Computed values

At the r2SCAN level, Zn2SnO4 (P4122) containing 7.7×10²⁰ cm⁻³ substitutional F on O sites (1.56% site fraction) (periodic array of neutral dopants, site beside 3 Zn and 1 Sn, at the undoped r2SCAN lattice, a competing form, moved to the site beside 2 Zn and 2 Sn, site symmetry 1) (remark: not checked against measurements) shows an energy relative to the preferred form with site symmetry 1 of 0.26 eV, an average bond length around F of 2.281 angstrom, a d_min(F–NN) of 2.186 angstrom, a longest first-neighbour distance around the fluorine atom of 2.435 angstrom and an off-centre displacement of fluorine of 0.13 angstrom.